tetragonal AgPdTa in I4mm, no. 107; WC; volume: 16 Å³/atom
orthorhombic ZrS3 (zirconium trisulfide) in Cmcm, no. 63, uniaxial strain ∥ [001]: +0.5%; r2SCAN+D3(BJ); CBM effective mass: 0.79 m_e
tetragonal BN4ScY2 in I-4m2, no. 119; PET-MAD-S 1.6 (machine-learned potential); volume: 12 Å³/atom
tetragonal lanthanum vanadate, +2% [100] uniaxial strain, lateral dimensions fixed; DFT-r2SCAN; calculated min. direct gap: 3.432 eV